DFT results

HfFePd6 (P4/mmm) (-0.8% biaxial strain in the (001) plane) was studied in HSE12s, where its net spin moment equals 0.57 μ_B/atom.

VNbCaO6 (No. 1) was studied in DFT-r2SCAN, where its strong-absorption onset (α = 10 μm⁻¹) equals 3.077 eV, its index of refraction n for 589 nm light equals 2.407, its k at 589 nm equals 0.000 and its index of refraction n for 193 nm light equals 2.016.

CH4N2S (No. 129) was studied in rev-vdW-DF2, where its cell volume per atom equals 11.1 A^3/atom.

Within DFT-PBEsol, ordered In0.375Ga0.625As (No. 160) (R3m ordered phase, 25% dissimilar pairs) is found to have a cell volume per atom of 24.8 A^3/atom.

Al5As4Bi (No. 82) was studied in GFN1-xTB (tight binding), where its cell volume per atom equals 24.4 A^3/atom.

CuBa2O2Cl2 (No. 139) was studied in DFT-PBEsol, where its near-Fermi-level density of states (DOS, window half-width ≈ 0.2 eV) equals 0.130 states/eV per atom.

LaGa3 (I4/mmm) was studied in DFT-HSE06 (remark: doubtful: it includes the strain energy of another functional's geometry), where its formation energy per atom equals -0.51 eV/atom.

Within DFT-HSE06, La2AlTe (R-3m) is found to have a calculated bandgap of 0.00 eV.

HfGa2CdO6 (No. 187) was studied in r2SCAN+rVV10, where its near-Fermi-level density of states (DOS, window half-width ≈ 0.2 eV) equals 0.098 states/eV per atom.

Within optB88-vdW, Sr4CuAuSb2 (P4/mmm) (remark: doubtful: the gap is so narrow that the bands may be inverted) is found to have a hole effective mass (harmonic mean over directions) of 0.100 mₑ.

Cs2FeF5 (P4/mmm) was studied in DFT-PBEsol, where its net spin moment equals 0.00 μ_B/atom.

Within TPSS, TiBaS3 (No. 221) is found to have a near-Fermi-level density of states (DOS, window half-width ≈ 0.2 eV) of 0.211 states/eV per atom.

Within optPBE-vdW, Y3MnAl3Pb2 (P-62m) is found to have a cell volume per atom of 22.8 A^3/atom.

Sn4SiGe3 (Pmm2) was studied in PET-MAD-S 1.6 (machine-learned potential), where its cell volume per atom equals 28.4 A^3/atom.

Within DFT-PBEsol, MnAl2Ge (Cmcm) (spins alternating (001) planes) (remark: doubtful: the average over energy may be far from the value at the Fermi level itself, and can even change the other way) is found to have a near-Fermi-level density of states (DOS, window half-width ≈ 0.4 eV) of 0.419 states/eV per atom.

Eu2SiN2O2 (P-3m1) (at 2 GPa) was studied in DFT-PBEsol, where its cell volume per atom equals 15.3 A^3/atom.